First-principles data

Compound & Space group & System & Functional & Remark & Result \\
\hline
cubic BaCdMoO6Sr & No. 216 & on the lattice of BaSrZnMoO6 & PET-MAD-S 1.6 (machine-learned potential) & without LO-TO splitting & highest zone-center phonon 932 cm⁻¹ \\
tetragonal Cu4Hg & No. 87 & +1% uniaxial strain along [110] & SG4 & - & volume 13.2 Å³ per atom \\
monoclinic HfMo2N2Ti & No. 6 & - & HSE06 & - & calculated band gap 0.00 eV \\
Zn4SSe2Te & P3m1 & - & mTASK & - & hole mass (harmonic mean over directions) 0.347 m_e \\